We ran rVV10 on a two-dimensional structure of monoclinic Pt1 Se10 Sn2 V2 (Cm) (2L) (remark: not the ground state; doubtful) and found that its density of states within about 0.2 eV of the Fermi energy is 0.467 states/eV per atom, its spin polarization around the Fermi energy is 17.88 % and its largest on-site spin moment is 1.146 μ_B.

When the tetragonal Nb1 Ni1 Si1(100) surface (P4/nmm) (5.3 Å thick) is calculated with r2SCAN+rVV10, the density of states within about 0.2 eV of the Fermi energy is 0.871 states/eV per atom.

When a neutral vacancy on the lanthanum sublattice (V_La) (18-fold site) in hexagonal B1 La1 Ni3 Pd1 (P6/mmm) (36-atom host supercell, chemical potentials taken from the elemental phases) is calculated with GGA-PBEsol, the ΔE_f is 3.18 eV.

When substitutional lead on the bismuth site (Pb_Bi) (5-fold site) in orthorhombic Ag4 Ba2 Bi3 Sb1 (C222) (substituted fraction x = 1/9) is calculated with HSE, the density of states within about 0.4 eV of the Fermi energy is 0.321 states/eV per atom.

We ran r²SCAN on substitutional thallium on the indium site (Tl_In) in orthorhombic In1 La1 Po2 (Amm2) (substituted fraction x = 1/6) and found that its substitutional energy is 0.09 eV.

When the orthorhombic F7 Rb1 Tl2(100) surface (Cmmm) (13.8 Å thick) is calculated with N12, the calculated energy gap is 2.40 eV.

We ran r2SCAN+rVV10 on Mn substituting for Mo in Ta3Mo2 (I4/mmm) (1 in 10) and found that its density of states within about 0.4 eV of the Fermi energy is 0.809 states/eV per atom.

When tetragonal Co8 Mo1 Nb1 W2 (P4̄m2) is calculated with BEEF-vdW, the density of states within about 0.4 eV of the Fermi energy is 1.599 states/eV per atom, the spin polarization around the Fermi energy is -17.75 % and the largest on-site spin moment is 0.818 μ_B.

When a two-dimensional structure of orthorhombic B1 Se1 (Fmm2) (1 ML) is calculated with v2-sregTM, the harmonic average of the effective mass of holes over crystal directions is 0.222 m_0.

When a neutral carbon self-interstitial (Cᵢ) in trigonal C1 Ga4 N3 Zr8 (P3̄m1) (48-atom supercell) is calculated with GGA-PBEsol, the density of states within about 0.4 eV of the Fermi energy is 0.384 states/eV per atom.

We ran HSE on the tetragonal Ca1 In1 N1(100) surface (P4/nmm) (10.9 Å thick) and found that its density of states within about 0.2 eV of the Fermi energy is 0.115 states/eV per atom.

We ran HSE on monoclinic Cu1 Fe2 Hf1 Zr1 (Cc) (remark: doubtful: it includes the strain energy of another functional's geometry) and found that its formation enthalpy is 0.48 eV atom⁻¹.

We ran PET-OMAD-S (machine-learned potential) on Zn substituting for In (site 2 of 2) in In3BiTe4 (Pmmn) (1 in 12) and found that its substitutional energy is 0.32 eV.

When a (111) film of K2TcCl6 (about 11 Å thick, with Ag for the outermost K) is calculated with DFT-LDA, the work function φ is 6.26 eV.

When the tetragonal GeP(110) surface (5.0 Å thick) is calculated with DFT-LDA (remark: doubtful: it includes the strain energy of another functional's geometry), the surface formation energy is 0.65 J m⁻².

We ran r²SCAN on Na2CdGeO4 (I-4) and found that its calculated maximum bandgap in the neighbourhood of the Fermi energy is 2.691 eV and its calculated energy gap between occupied and unoccupied states is 2.691 eV.

When a neutral vacancy on the magnesium sublattice (V_Mg) in tetragonal Ga2 Mg1 Y2 (P4/mbm) (30-atom supercell) is calculated with r²SCAN, the average outward breathing displacement of the defect's nearest neighbours is -0.004 Å and the largest atomic shift in the host crystal is 0.133 Å.

We ran DFT-LDA on substitutional antimony on the germanium site (Sb_Ge) in triclinic Ge2 Sn1 Te4 (P1̄) (substituted fraction x = 1/10) (remark: doubtful: it includes the strain energy of another functional's geometry) and found that its substitutional energy is -0.03 eV.

When substitutional iridium on the calcium site (Ir_Ca) (10-fold site) in orthorhombic Ca3 O1 Si1 (Imma) (substituted fraction x = 1/18) is calculated with r2SCAN+rVV10, the total magnetization of the cell is 1.03 μ_B and the largest on-site spin moment is 0.378 μ_B.

When a two-dimensional structure of monoclinic Hf2 Se3 Ta1 Te3 (Cm) (1 ML) is calculated with r2SCAN+D3(BJ)-ATM+SOC, the work function φ is 4.71 eV.

When Br substituting for Se (next to 3 Zr) in Zr2TiSe3Te3 (Cm) (1 in 9) is calculated with r2SCAN+D3(BJ), the density of states within about 0.4 eV of the Fermi energy is 0.376 states/eV per atom.

We ran HSE06+D3 on monoclinic S2 Se1 Te1 W2 (Cm) and found that its calculated minimum vertical band gap is 1.781 eV.

When orthorhombic Co1 Fe1 Si1 (Pnma) is calculated with r²SCAN, the average volume per atom is 11.0 Å³ per atom.

When the (010) surface of HfZr3Nb (P-1) (21.0 Å film) is calculated with GGA-PBEsol, the work function φ is 3.82 eV.